Ag1 Al4 Au3 S2 Te6 (P1, triclinic) was studied in GGA-PBEsol, where its volume equals 27.1 Å3/atom. A neutral tellurium-on-selenium antisite (site 1 of 3) in Pt3 S1 Se3 Te2 (Cm, monoclinic) (27-site supercell) was studied in rVV10, where its density of electronic states g(E) within roughly 0.4 eV on either side of the Fermi level equals 0.315 states/eV per atom.